DFT results

With PBEsol, we obtain for Lu2SiSe (space group R-3m, #166) a density of states within about 0.2 eV of the Fermi energy of 0.251 states/eV per atom, a mean carrier speed at the Fermi energy of 5.139 10⁵ m/s, a Voigt–Reuss–Hill shear modulus of 45.54 GPa, an E_Hill of 113.5 GPa, a c11 of 123.7 GPa and a c12 of 43.77 GPa.
With PBEsol, we obtain for Pd4Cu3Pb (space group I4/mmm, #139) (on the lattice of Pd4Cu3Ge) a density of states within about 0.2 eV of the Fermi energy of 0.302 states/eV per atom.
Calculations on CaInBr6 (space group Fm-3m, #225) with WC yield a density of states within about 0.2 eV of the Fermi energy of 1.067 states/eV per atom.
With HSE06, we obtain for TaAg3 (space group I4/mmm, #139) (on the lattice of TaPd3) a density of states within about 0.2 eV of the Fermi energy of 0.504 states/eV per atom, a mean carrier speed at the Fermi energy of 4.512 10⁵ m/s, a c11 of 303.5 GPa, a c12 of 306.2 GPa, a c13 of 230.7 GPa and a c33 of 287.0 GPa.
With WC, we obtain for β-chromium heminitride (+3% uniaxial strain along [1-100], other dimensions held) a density of states within about 0.2 eV of the Fermi energy of 1.045 states/eV per atom.
With HSE06, we obtain for VZnGa (space group P6_3/mmc, #194) a density of states within about 0.2 eV of the Fermi energy of 0.404 states/eV per atom, a spin polarisation near the Fermi level of -33.05 % and a largest single-site spin moment (m_max) of 2.186 Bohr magnetons.
Calculations on Mg3Y4Ag (space group P4/mmm, #123) (on the lattice of Mg3La4Ag) with AM05 yield a density of states within about 0.2 eV of the Fermi energy of 1.223 states/eV per atom.
With AM05, we obtain for ordered In0.5Al0.5Sb (space group Cm, #8) (remark: doubtful: it relaxed to a cell whose proportions differ from the given one's by over 8%) a density of states within about 0.2 eV of the Fermi energy of 0.379 states/eV per atom and a mean carrier speed at the Fermi energy of 9.482 10⁵ m/s.
Calculations on Lu3PbC (space group Pm-3m, #221) (on the lattice of Lu3SnC) with WC yield a density of states within about 0.2 eV of the Fermi energy of 0.432 states/eV per atom.
Calculations on CuNi5Zn2 (space group I4/mmm, #139) (on the lattice of CuNi5Al2) with HSEsol yield a density of states within about 0.2 eV of the Fermi energy of 0.376 states/eV per atom, a spin polarisation near the Fermi level of -52.18 % and a largest single-site spin moment (m_max) of 0.804 Bohr magnetons.
Calculations on Mg3Pd4Cd2 (space group P-3m1, #164) with PBEsol yield a density of states within about 0.2 eV of the Fermi energy of 0.343 states/eV per atom, a c11 of 176.2 GPa, a c12 of 86.38 GPa, a c13 of 62.46 GPa, a c33 of 171.2 GPa and a c44 of 18.54 GPa.
With LDA+U, we obtain for cubic titanous fluoride a density of states within about 0.2 eV of the Fermi energy of 0.585 states/eV per atom, a mean carrier speed at the Fermi energy of 2.572 10⁵ m/s, a spin polarisation near the Fermi level of 81.76 % and a largest single-site spin moment (m_max) of 0.807 Bohr magnetons.
With WC, we obtain for Ti2MoPd (space group P4/mmm, #123) a density of states within about 0.2 eV of the Fermi energy of 0.691 states/eV per atom and a mean carrier speed at the Fermi energy of 3.252 10⁵ m/s.
With rMS-RPBEl, we obtain for Ti2ScN (space group P63/mmc) a density of states within about 0.2 eV of the Fermi energy of 1.046 states/eV per atom.
With PBEsol, we obtain for MnFe5Tl4 (space group P4/mmm) (on the lattice of MnFe5Al4) a density of states within about 0.2 eV of the Fermi energy of 1.151 states/eV per atom, a spin polarisation near the Fermi level of -48.07 % and a largest single-site spin moment (m_max) of 1.526 Bohr magnetons.
Calculations on LaY3Co2In2 (space group Cm, #8) (+2% biaxial strain in the (001) plane) with r²SCAN yield a density of states within about 0.2 eV of the Fermi energy of 0.602 states/eV per atom, a ΔE vs. the undeformed cell of 6.750 meV/atom and an average in-plane normal stress (+ tensile, − compressive) of 2.183 GPa.
With SOGGA, we obtain for Fe3Ni (space group Immm, #71) (at 2 GPa) a density of states within about 0.2 eV of the Fermi energy of 1.095 states/eV per atom, a mean carrier speed at the Fermi energy of 2.539 10⁵ m/s, a spin polarisation near the Fermi level of -43.55 % and a largest single-site spin moment (m_max) of 2.535 Bohr magnetons.
With SOGGA, we obtain for AuCu2S2 (space group I4/mmm, #139) (on the lattice of AuAg2S2) a density of states within about 0.2 eV of the Fermi energy of 0.282 states/eV per atom.
Calculations on MnCo2Pd5 (space group Cmmm, #65) with WC yield a density of states within about 0.2 eV of the Fermi energy of 0.941 states/eV per atom, a spin polarisation near the Fermi level of -55.27 % and a largest single-site spin moment (m_max) of 3.550 Bohr magnetons.
With PBEsol, we obtain for IrNiPd4 (space group Amm2, #38) (+1.5% biaxial strain in the (001) plane, other dimensions held) a density of states within about 0.2 eV of the Fermi energy of 1.903 states/eV per atom, a spin polarisation near the Fermi level of -34.04 %, a largest single-site spin moment (m_max) of 0.908 Bohr magnetons, a ΔE vs. the undeformed cell of 9.421 meV/atom and an average in-plane normal stress (+ tensile, − compressive) of 7.019 GPa.
With HSE06, we obtain for HfNiC2 (space group P4/nmm) a density of states within about 0.2 eV of the Fermi energy of 0.188 states/eV per atom, a Voigt–Reuss–Hill shear modulus of 118.1 GPa, an E_Hill of 306.1 GPa, a c11 of 397.8 GPa, a c12 of 188.8 GPa and a c13 of 131.5 GPa.
With PBEsol+SOC, we obtain for Ti3GaC (space group Pm-3m, #221) (-3% biaxial strain in the (001) plane) a density of states within about 0.2 eV of the Fermi energy of 0.651 states/eV per atom.
With HISS, we obtain for CoNi4Cu3 (space group Cmmm, #65) a density of states within about 0.2 eV of the Fermi energy of 0.265 states/eV per atom, a spin polarisation near the Fermi level of 0.89 % and a largest single-site spin moment (m_max) of 2.002 Bohr magnetons.
With vdW-DF-cx, we obtain for A15 V3Pt a density of states within about 0.2 eV of the Fermi energy of 1.462 states/eV per atom.